Crystal; Symmetry; Case; Theory; Result
(130)-oriented PbNbO₃ surface; Imma; -; DFT-r2SCAN; surface energy 0.5 J/m2
Sc₂V₃O₈; Cmc2₁; -; DFT-HSE06; calculated band gap 1.6 eV
CaPtAl6; P4/mmm; (101) surface; DFT-r2SCAN; surface energy 1.1 J/m2
AgCdAlTe₃; C222₁; -; DFT-HSE06; energy of formation -0.5 eV/atom
Fe₃Zn₄; P6₃/m; -; phonons alone in PBEsol, with the spins held in order, at 300 K; "phonon-limited mean free path of electrons at 300 K 17.4 nm; phonon-limited resistivity at 300 K 13.19 μΩ cm"
Ga₇Pb₂; P3̄1m; -; Meep, on r2SCAN; "wire-grid extinction ratio at 248 nm 18.2 dB; wire-grid transmittance at 248 nm 63 %"
Pd3Ge2; Cmcm; (130) surface; r2SCAN+rVV10; work function 4.7 eV
LuScO₃; P6₃cm; -; DFT-HSE06; "calculated least direct gap 4.72 eV; calculated band gap with spin-orbit coupling 4.70 eV"
SrNdSi4; I-4m2; -; DFT-r2SCAN; volume 22 Å³/atom
Ti8O13; P-1; -; r2SCAN+U+rVV10, from the elastic constants; "longitudinal sound speed of a polycrystal 8.08 km/s; shear sound speed of a polycrystal 4.08 km/s; Debye temperature from the elastic constants 610 K"
SiPN₃; P2₁; -; G0W0 with the Bethe-Salpeter equation (from r2SCAN); "energy of the lowest direct exciton by G0W0 and the Bethe-Salpeter equation 6.16 eV; calculated binding energy of the exciton that the optical gap counts 0.67 eV"
ordered BeSe₀.₇₅S₀.₂₅; P4̄m2; -; DFT-r2SCAN; electronic permittivity by r2SCAN 5.43